## hydroxylated m-ZrO2(-111) slab with 4.5 bridge-bonded OH per nm² of surface, surface Zr atom (bonded to 6 O, and to O of the adsorbate; 1.5 Å below the adsorbate-free surface's top heavy atom; one of 2 alike) beside reacted hexafluoroacetylacetone (enol) (split into C5HF6O2 (on Zr) and H (on O)), coverage = 0.75/nm2
r²SCAN+rVV10 results
remark: other products may be lower
min. Zr-O bond distance: 2.05 angstrom
maximum bond distance r_max(Zr–O): 2.29 angstrom
d(Zr–O_ads): 2.39 angstrom